With PBEsol on HSE06 geometries, we obtain for Sr on the Zr site (Sr_Zr) in monoclinic ZrO₂ (charge -1, spin 1/2, about C1 symmetry, nucleus: Zr with 7 O at 2.03 to 2.32 Å, 3.92 Å from the atom with the most spin) (remark: this charge is never the stable one; the sign means little, as η is near 1) a ⁹¹Zr nuclear quadrupole coupling constant (NQCC) of -21.5 MHz.
With DFT-HSE06, we obtain for C on the O site complexed with C on the O site (C_O–C_O) in ordered Hf₀.₅Zr₀.₅O₂ (Pc) (polar orthorhombic phase, Hf and Zr in alternate (001) planes, charge +1, spin 1/2, on the O site with 2 Hf and 2 Zr at a mean 2.19 Å and the O site with 2 Hf and 2 Zr at a mean 2.19 Å, about C1 symmetry, nucleus: Zr with 6 O at 1.97 to 2.43 Å and 2 C at 2.28 to 2.32 Å, 2.28 Å from the atom with the most spin) (remark: not checked against measurements; this charge is never the stable one) a ⁹¹Zr nuclear quadrupole coupling constant (NQCC) of 70.2 MHz and an EFG asymmetry parameter η of 0.29.